DFT results

GGA-PBEsol gives RhPd (P4/mmm) a density of states N(E) averaged over approximately EF ± 0.2 eV of 1.767 states/eV per atom and an average electron speed at the Fermi level of 3.593 10⁵ m/s.